low-density amorphous InGaZnO₄ (5.53 g/cm³), O atom (neighbours Ga at 1.84 Å (which has 4 O), Zn at 1.89 Å (4 O), Zn at 1.95 Å (4 O)), melt-quench model no. 8, without defects | HSE06 ΔSCF on r2SCAN geometries (remark: not checked against measurements; a learned potential made the glass) | O 1s core-level binding energy shift relative to the O average in the defect-free film: 0.00 eV